Calculated properties

Crystal; Space group; Case; Method; Remark; Result
RhCaSb2; P4/nmm; (1 0 0) face, 6.5 Å thin film; vdW-DF3-opt1; doubtful; electronic density of states near the Fermi level (within about 0.2 eV) 0.773 states/eV per atom
Al2IrCr; Fm-3m; (1 1 0) face, 8.5 Å thin film; HSE06; -; "electronic density of states near the Fermi level (within about 0.2 eV) 0.263 states/eV per atom; spin polarisation near the Fermi level -12.11 %; highest spin magnetic moment among all atomic sites 3.662 μ_B"